Computed values

## bcc Mo Σ5 (310)[001] symmetrical tilt grain boundary with Br impurity, area per solute atom of 0.78 nm²
r2SCAN meta-GGA results
remark: this method missed its lab check
minimum segregation energy over all sites, relative to a substitutional site in bulk Mo (negative if bound): -1.56 eV